First-principles data

Formula  Theory  Remark  Total energy with respect to the P-4m2 structure [meV/atom]
M'-type yttrium tantalate  MS2  doubtful: it includes the strain energy of another functional's geometry  -225.9